amorphous SiO$_{2}$ with 4.1 OH per 100 Å² of surface, reaction C2H2N3* + H* → triazole at a full inhibitor layer of 1,2,4-triazole (bound by triazole + OH* → C2H2N3* + H2O; 3.4 per nm²), 1.45 nm² supercell / r2SCAN+rVV10 (remark: this method missed its lab check on layers' densities and losses; a lower path may exist; one patch of a glass that a learned potential made; the products lie above the transition state; the slab has a lower form) / barrier height: 1.00 eV